{"formula": "Pt-Cu-Al compound PtCu₂Al", "sg": "P4/mmm", "xc": "EAM (force field)", "remark": "doubtful: it relaxed to a cell whose proportions differ from the given one's by over 8%", "compression modulus [GPa]": 126}